First-principles data

| formula | symmetry | system | functional | remark | result |
|---|---|---|---|---|---|
| NiSi2 | Fm-3m | fluorite-type structure, in tension along [100], other stresses relaxed | r2SCAN | - | interatomic distance for the most elongated Si–Si neighbor pair under 12.5% tensile strain 3.028 Å; interatomic distance for the most elongated Si–Si neighbor pair under 15% tensile strain 3.096 Å; interatomic distance for the most elongated Si–Si neighbor pair under 17.5% tensile strain 3.163 Å; interatomic distance for the most elongated Si–Si neighbor pair under 20% tensile strain 3.230 Å; interatomic distance for the most elongated Si–Si neighbor pair under 22.5% tensile strain 3.297 Å; interatomic distance for the most elongated Si–Si neighbor pair under 25% tensile strain 3.365 Å |
| VSi2 | P6222 | C40 structure, in tension along [2-1-10], other stresses relaxed | r2SCAN | run without spin, though a magnetic state lies lower at the highest stress | interatomic distance for the most elongated Si–Si neighbor pair under 12.5% tensile strain 2.956 Å; interatomic distance for the most elongated Si–Si neighbor pair under 15% tensile strain 3.027 Å; interatomic distance for the most elongated Si–Si neighbor pair under 17.5% tensile strain 3.102 Å; interatomic distance for the most elongated Si–Si neighbor pair under 20% tensile strain 3.177 Å; interatomic distance for the most elongated Si–Si neighbor pair under 22.5% tensile strain 3.264 Å |